Calculated properties

## SrCu2O2 (space group I4_1/amd)
HISS results
calculated max. energy gap near EF: 3.768 eV
calculated HOMO-LUMO energy gap ΔEHL: 3.768 eV
lab value: band gap = 3.3 eV (tetragonal, direct)